When a Zn atom (bonded to 4 O; 3.58 Å from the defect) at interstitial H (charge -1; as a hydroxyl; nearest metals Ga at 2.2 Å, Zn at 2.4 Å, Ga at 2.4 Å, In at 2.9 Å and Ga at 3.0 Å) in amorphous InGaZnO4 (a-InGaZnO4) is calculated with HSE06 on r2SCAN geometries (remark: such values missed their lab check; a learned potential made the glass; metals trap two of the electrons, and in HSE06 such forms are almost never as stable as charge +1; includes a lasting rearrangement of the glass), the nuclear quadrupole coupling constant C_Q of ⁶⁷Zn is -15.1 MHz.
When a Si-on-W antisite defect in tetragonal pentatungsten trisilicide (No. 140) (Wyckoff multiplicity 4, site symmetry -42m) is calculated with PBEsol + dilute-defect thermodynamics (remark: not checked against measurements), the Arrhenius formation energy at 300 °C at exact stoichiometry is 1.51 eV, the effective formation energy at 300 °C with 0.2 at.% excess Si is 0.00 eV and the effective formation energy at 300 °C with 0.2 at.% excess W is 2.09 eV.
When La–Y co-doped polar o-phase HfO2 (Pca2_1) with La on 6.25% and Y on 6.25% of cation sites, compensated by vacancies on 3.12% of O sites (zero external stress, one Hf28La2Y2O62 SQS supercell, one domain, index 1 for the long axis and 3 for the polar axis, pointing along P relative to fluorite) is calculated with DFT-r2SCAN (remark: not checked against measurements), the d33 is -1.3 pm/V, the d31 is 0.0 pm/V, the d32 is -2.4 pm/V, the d15 is -0.3 pm/V, the d24 is 11.4 pm/V and the thin-film piezoelectric coefficient d33,f along c, substrate-clamped is -2.09 pm/V.
We ran HSE06+rVV10 on r2SCAN+rVV10 geometries on single Sn atom on Se-deficient freestanding monolayer 1H-WSe2, one Se atom removed from the top surface (remark: the same calculation in r2SCAN+rVV10 missed its lab check) and found that its depth of the deepest binding site below the free-atom energy (positive if bound) is 3.55 eV, its E_TS − E_free atom for penetration through the sheet is 2.84 eV, its most favorable site energy, adatom on the perfect sheet as reference is -2.57 eV and its energy change from an adatom on the pristine sheet to the transition state for crossing the sheet is 3.82 eV.